CoNi$_{3}$Al$_{3}$ (space group Imm2), (100) slab, 6.6 Å thick film; DFT-PBEsol; spin polarisation in the vicinity of the Fermi level: -30.89 %; largest on-site spin moment: 1.255 μ_B
TiO (space group P$\bar{6}$2m), substitutional iron impurity at the titanium site (Fe$_\text{Ti}$) (6-fold site), substituted fraction x = 1/18; DFT-r2SCAN; spin polarisation in the vicinity of the Fermi level: 12.60 %; net μ$_{spin}$ per cell: 4.692 μ_B; largest on-site spin moment: 3.419 μ_B